{"compound": "Ta4C3P", "space_group": "Pm-3m", "method": "PBE+rVV10L", "remark": "doubtful: it includes the strain energy of another functional's geometry", "energy of mixing from TaC and TaP in the Fm-3m structure [meV/atom]": 281.8}